Simulation summary

## cyclo[C(C(CH3)2)CHCHC(CH2)CHCH]* + O* → cyclo[C(C(CH2)(CH3))CHCHC(CH2)CHCH]* + OH* on Ru(0001)
rev-vdW-DF2 results
remark: the barrier may be too low, as DFT didn't follow the whole path
C-H distance in the transition state (breaking bond): 1.47 Å
H-O distance in the transition state (forming bond): 1.14 Å
magnitude of the transition state's imaginary frequency (rigid slab): 893 cm-1
net Bader charge on the adsorbate in the transition state: -1.06 e
zero-point correction to the forward barrier: -0.07 eV